SiGe (space group #166), +1% biaxial strain in the (0001) plane / GFN1-xTB (tight binding) / lowest zone-center optical phonon frequency (negative if imaginary) 69.96 cm-1
Sc2Te3, 2D form / DFT-PBEsol / lowest zone-center optical phonon frequency (negative if imaginary) 48.60 cm-1